r²SCAN+U predicts that the Cu₂MoO₄(213̄1) surface [R3̄] (on: cation) has an adsorption energy E_ads of CO on a surface metal or metalloid cation of -1.39 eV, an adsorption energy E_ads of H₂O on a surface metal or metalloid cation of -0.75 eV and an E_ads(CO) − E_ads(H₂O) on a metal or metalloid ion of -0.64 eV.
r²SCAN gives the (001) surface of inverse trirutile Cr2WO6 [P42/mnm] a surface energy γ of 1.62 J/m².
HSE gives Ba2AlTaO6 [P63mc] a volume per atom of 12.9 Å³/atom.
r²SCAN predicts that Ag₂Pd₂O₇ [Pmmm] has a formation energy of -0.19 eV atom⁻¹.